Computed values

amorphous Ga-Zn-O with Ga:Zn = 1:5, O atom (bonded to 4 Zn; 2.98 Å from the defect) at an O vacancy holding one H (charge +1; as H on metal; the missing O was bonded to 4 Zn; nearest metals Zn at 1.8 Å, Zn at 1.9 Å, Zn at 2.6 Å, Zn at 2.7 Å and Zn at 3.1 Å) by DFT (r2SCAN) (remark: such values missed their lab check; a learned potential made the glass) -> C_Q(¹⁷O) -1.71 MHz, EFG tensor asymmetry 0.03
amorphous In-Zn-O with In:Zn = 2:1, O atom (bonded to 2 In and 2 Zn; 3.86 Å from the defect) at an O vacancy with one H 3.8 Å away (charge -1; as H on metal; the missing O was bonded to 3 In and 1 Zn; the metals nearest to the vacant site are Zn at 1.8 Å, In at 1.8 Å, In at 2.2 Å, Zn at 2.9 Å and In at 3.2 Å) by DFT (r2SCAN) (remark: such values missed their lab check; a learned potential made the glass; it may ionize in a larger cell; metals trap two of the electrons, and in HSE06 such forms are almost never as stable as charge +1) -> C_Q(¹⁷O) 2.27 MHz, EFG tensor asymmetry 0.45
amorphous In-Zn-O with In:Zn = 5:1, O atom (bonded to 2 In and 1 Zn; to 2 In and 2 Zn without the defect; 2.58 Å from the defect) at an O vacancy with one H 2.1 Å away (charge -1; as H on metal; the missing O was bonded to 3 In; the metals nearest to the vacant site are In at 1.7 Å, In at 1.8 Å, In at 2.2 Å, In at 3.6 Å and In at 3.9 Å) by DFT (r2SCAN) (remark: such values missed their lab check; a learned potential made the glass; the structure isn't a minimum in HSE06; metals trap two of the electrons, and in HSE06 such forms are almost never as stable as charge +1) -> C_Q(¹⁷O) 5.23 MHz, EFG tensor asymmetry 0.34
amorphous In-Ga oxide (In:Ga = 1:1), O atom (bonded to 3 In and 1 Ga; 3.21 Å from the defect) at an O vacancy holding one H (charge -1; as H on metal; the missing O was bonded to 4 In; nearest metals In at 2.0 Å, In at 2.1 Å, In at 2.3 Å, In at 2.4 Å and In at 3.8 Å) by DFT (r2SCAN) (remark: such values missed their lab check; a learned potential made the glass; it may ionize in a larger cell; metals trap two of the electrons, and in HSE06 such forms are almost never as stable as charge +1) -> C_Q(¹⁷O) 3.14 MHz, EFG tensor asymmetry 0.25